First-principles data

Compound & Space group & Case & Method & γ$_{surf}$ [J m⁻²] \\
\hline
cubic Tb$_{3}$Al & Pm$\bar{3}$m & (110) face & r2SCAN & 1.2 \\